r2SCAN meta-GGA predicts that Ti3GeC in Pnma, No. 62 has a ρλ along the worst axis of 52.7 ×10⁻¹⁶ Ω m². r2SCAN meta-GGA gives LaYMn2Si2C in Cm, No. 8 a ρλ along the worst axis of 142 ×10⁻¹⁶ Ω m² and a spin polarisation of the current of 9 %. r²SCAN+rVV10 predicts that PdPtBi4 in P4/mmm, No. 123 has a ρλ along the worst axis of 15.8 ×10⁻¹⁶ Ω m². r²SCAN+rVV10 gives Sr4P in Fdd2, No. 43 a ρλ along the worst axis of 654 ×10⁻¹⁶ Ω m² and a spin polarisation of the current of -57 %. r2SCAN meta-GGA predicts that Nb6RuIr5 in C2/m, No. 12 has a ρλ along the worst axis of 7.17 ×10⁻¹⁶ Ω m². r2SCAN meta-GGA gives Sc2ZrAgO in P4/mmm, No. 123 a ρλ along the worst axis of 29.2 ×10⁻¹⁶ Ω m². r2SCAN meta-GGA predicts that Sr2Pt3AgIn4 in P-4m2, No. 115 has a ρλ along the worst axis of 27.5 ×10⁻¹⁶ Ω m². r2SCAN meta-GGA predicts that La4Cu2Au5 in P2/m, No. 10 has a ρλ along the worst axis of 21.2 ×10⁻¹⁶ Ω m².